First-principles data

Formula, Space group, System, Method, Remark, Result
Cl6 Ir1 Li1 Rb1, P312, -, DFT-r2SCAN, -, density of states within about 0.4 eV of the Fermi level 0.516 states/eV per atom; spin polarisation near the Fermi level -61.47 %; largest spin moment on one atom 0.598 μB
Ge1 In1 S3, C2/m, -, rev-vdW-DF2, -, electron effective mass 0.30 m_e
W2MoSe6, P-6m2, -0.75% biaxial strain in the (0001) plane, GW (G0W0@HSE06), -, calculated band gap 1.62 eV
MoOs3, Pmmn, +0.75% biaxial strain in the (100) plane, DFT-PBEsol, -, "density of states within about 0.2 eV of the Fermi level 0.766 states/eV per atom; energy relative to the unstrained cell 3.786 meV/atom; mean in-plane stress, positive in tension 5.550 GPa"
C12H14N4O6Cd, P-1, -, PBEsol+D3, doubtful: it includes the strain energy of another functional's geometry, formation energy -0.49 eV/atom
HfZrVN2, Cm, on the lattice of HfZrTiN2, PBEsol+DMFT, -, largest lasting moment of a d shell in the paramagnet 0.296 μB; largest instantaneous moment of a d shell 1.836 μB; mass enhancement of the quasiparticles 1.248
Ge2 Ir1 Ni3, P3m1, -, WC, -, density of states within about 0.4 eV of the Fermi level 0.607 states/eV per atom
Br2 Pb3 Te2, C2/m, -, DFT-PBEsol, -, mean distance from the Te site to its 5 nearest neighbours 3.166 Å